r2SCAN gives polar orthorhombic (Pca21) ZrO2 with Y on 6.25% of the cation sites and W on 3.12% of the cation sites (stress-free boundary conditions, one quasirandom Zr29Y2WO64 simulation cell, whole-cell polarization switching that swaps polar and spacer layers) (remark: the same calculation in r2SCAN+rVV10 missed its lab check; real films switch at far lower fields) a theoretical intrinsic coercivity from the steepest slope of the polarization-reversal path, forward of 7.1 MV/cm and an intrinsic E_c from the steepest slope of the path (backward) of 7.8 MV/cm.
LDA gives (Zn, Ti)-codoped w-AlN with Zn on 8.33% and Ti on 8.33% of cation sites (biaxially strained (+2%) (0001) film, single Al40Zn4Ti4N48 SQS, coherent polarization reversal through the layered hexagonal phase) (remark: the same calculation in r2SCAN+rVV10 missed its lab check; real films switch at far lower fields) a theoretical intrinsic coercivity from the steepest slope of the polarization-reversal path, forward of 20.1 MV/cm and an intrinsic E_c from the steepest slope of the path (backward) of 19.6 MV/cm.
r2SCAN predicts that polar orthorhombic (Pca21) HfO2 with uncompensated vacancies on 3.12% of the O sites ((001) film at -2% biaxial strain, Hf32O62 cell, uniform polarization reversal with the polar and spacer layers swapping roles) (remark: the same calculation in r2SCAN+rVV10 missed its lab check; real films switch at far lower fields) has a theoretical intrinsic coercivity from the steepest slope of the polarization-reversal path, forward of 19.6 MV/cm and an intrinsic E_c from the steepest slope of the path (backward) of 16.2 MV/cm.
r2SCAN predicts that polar orthorhombic ZrO2 (space group Pca2_1) with 6.25% of the cations replaced by Sc and 3.12% of the anions replaced by H (fully relaxed, one Zr30Sc2O62H2 SQS, uniform shift-across (SA) switching path through Pbcm, O passing through the cation planes) (remark: the same calculation in r2SCAN+rVV10 missed its lab check; real films switch at far lower fields) has a theoretical intrinsic coercivity from the steepest slope of the polarization-reversal path, forward of 14.0 MV/cm and an intrinsic E_c from the steepest slope of the path (backward) of 14.0 MV/cm.
r2SCAN gives zirconium-doped wurtzite AlN (6.25% of the cation sites) with 2.08% compensating cation vacancies (biaxially strained (+1%) (0001) film, single Al44Zr3N48 SQS, coherent polarization reversal through the layered hexagonal phase) (remark: the same calculation in r2SCAN+rVV10 missed its lab check; real films switch at far lower fields) a theoretical intrinsic coercivity from the steepest slope of the polarization-reversal path, forward of 27.2 MV/cm and an intrinsic E_c from the steepest slope of the path (backward) of 27.2 MV/cm.
r2SCAN gives La,Gd-codoped polar orthorhombic (Pca2_1) Hf0.5Zr0.5O2 with La on 6.25% and Gd on 6.25% of the cation sites and compensating vacancies on 3.12% of the O sites (fully relaxed, one Hf14Zr14La2Gd2O62 SQS, uniform shift-across (SA) switching path through Pbcm, O passing through the cation planes) (remark: the same calculation in r2SCAN+rVV10 missed its lab check; real films switch at far lower fields) a theoretical intrinsic coercivity from the steepest slope of the polarization-reversal path, forward of 18.7 MV/cm and an intrinsic E_c from the steepest slope of the path (backward) of 32.0 MV/cm.
PBEsol predicts that polar orthorhombic (Pca21) HfO2 with Sc on 12.5% of the cation sites and Mo on 6.25% of the cation sites (zero external stress, single Hf26Sc4Mo2O64 SQS cell, concerted ferroelectric switching via tetragonal geometry) (remark: the same calculation in r2SCAN+rVV10 missed its lab check; the tetragonal structure is distorted; real films switch at far lower fields) has a theoretical intrinsic coercivity from the steepest slope of the polarization-reversal path, forward of 14.3 MV/cm and an intrinsic E_c from the steepest slope of the path (backward) of 12.3 MV/cm.
r2SCAN predicts that polar Pca2₁ ZrO2 containing Ba on 6.25% of cation sites together with compensating O-site vacancies on 3.12% of O sites (film orientation (001), biaxial strain 0%, one Zr30Ba2O62 SQS, switching path: uniform, via Pbcm, oxygen through the cation planes) (remark: the same calculation in r2SCAN+rVV10 missed its lab check; real films switch at far lower fields) has a theoretical intrinsic coercivity from the steepest slope of the polarization-reversal path, forward of 15.4 MV/cm and an intrinsic E_c from the steepest slope of the path (backward) of 15.2 MV/cm.
PBEsol gives polar orthorhombic (Pca21) Hf0.5Zr0.5O2 with Zn on 6.25% of the cation sites and W on 6.25% of the cation sites (stress-free boundary conditions, one quasirandom Hf14Zr14Zn2W2O64 simulation cell, whole-cell polarization switching that swaps polar and spacer layers) (remark: the same calculation in r2SCAN+rVV10 missed its lab check; another path to the same state is lower; real films switch at far lower fields) a theoretical intrinsic coercivity from the steepest slope of the polarization-reversal path, forward of 12.9 MV/cm and an intrinsic E_c from the steepest slope of the path (backward) of 11.4 MV/cm.
r2SCAN predicts that polar orthorhombic (Pca21) HfO2 with Al on 12.5% of the cation sites and Mo on 6.25% of the cation sites (stress-free, one quasi-random Hf26Al4Mo2O64 cell, uniform polarization reversal with the polar and spacer layers swapping roles) (remark: the same calculation in r2SCAN+rVV10 missed its lab check; real films switch at far lower fields) has a theoretical intrinsic coercivity from the steepest slope of the polarization-reversal path, forward of 14.2 MV/cm and an intrinsic E_c from the steepest slope of the path (backward) of 14.7 MV/cm.
r2SCAN gives polar orthorhombic (Pca21) Hf0.5Zr0.5O2 with Sc on 6.25% of the cation sites and W on 3.12% of the cation sites (zero external stress, single Zr15Hf14Sc2WO64 SQS cell, concerted ferroelectric switching via tetragonal geometry) (remark: the same calculation in r2SCAN+rVV10 missed its lab check; real films switch at far lower fields) a theoretical intrinsic coercivity from the steepest slope of the polarization-reversal path, forward of 12.1 MV/cm and an intrinsic E_c from the steepest slope of the path (backward) of 12.2 MV/cm.
LDA gives polar Pca2₁ HfO2 containing Ho on 12.5% of cation sites together with compensating O-site vacancies on 3.12% of O sites (stress-free boundary conditions, one quasirandom Hf28Ho4O62 simulation cell, whole-cell polarization switching that swaps polar and spacer layers) (remark: the same calculation in r2SCAN+rVV10 missed its lab check; real films switch at far lower fields) a theoretical intrinsic coercivity from the steepest slope of the polarization-reversal path, forward of 8.1 MV/cm and an intrinsic E_c from the steepest slope of the path (backward) of 3.3 MV/cm.